Calculated properties

Task: estimate the GGA-PBEsol result for orthorhombic GePd (010) (d_slab = 5.3 Å) (remark: doubtful: it includes the strain energy of another functional's geometry).
Answer: E_surf 1.23 J/m2

Task: estimate the GGA-PBE result for the (11-20) surface of CuPt-ordered InAlP2 (R3m) (6.1 Å film).
Answer: E_surf 0.73 J/m2